Crystal; Symmetry; System; Method; Remark; Result
inverse spinel cobalt orthotitanate; Imma; neutral O vacancy (next to 3 Co and 1 Ti), 28-atom host supercell; PBEsol; "not the ground state; doubtful: the moment doesn't fit the electron count, so bands are partly filled on this k-mesh"; "density of states within about 0.4 eV of the Fermi energy 0.717 states/eV per atom; DOS spin polarization near E_F -63.41 %; net spin magnetization integrated over the cell 21.83 μB; highest spin moment of any atom 2.410 μB"
orthorhombic LaPt₃Al₂; Cmcm; neutral La antisite on the Al site, 24-atom host supercell; optB88-vdW; -; density of states within about 0.4 eV of the Fermi energy 0.455 states/eV per atom
monoclinic LiBaGaP₂; C2/m; -; r2SCAN+D3(BJ); -; ΔE_f -0.96 eV/atom
orthorhombic Rb₂CdO₂(001) surface; Pbcn; 9.4-Å-thick slab; HSEsol; -; IP 4.00 eV
tetragonal CaCu₂O₂; I4₁/amd; -; HSE06; -; calculated bandgap 2.85 eV
trigonal InBP₂; P3m1; -; r2SCAN; -; V/N 18.2 Å3/atom
trigonal Cs₂CoS₂F; P-3m1; neutral Co antisite on the S site, 24-atom host supercell; vdW-DF2; -; "net spin magnetization integrated over the cell 4.998 μB; highest spin moment of any atom 1.193 μB"
trigonal Ca₂MgS₃; P-3m1; -; PET-OMat-S (machine-learned potential); -; lowest zone-centre optic mode frequency (negative when imaginary) 121.4 1/cm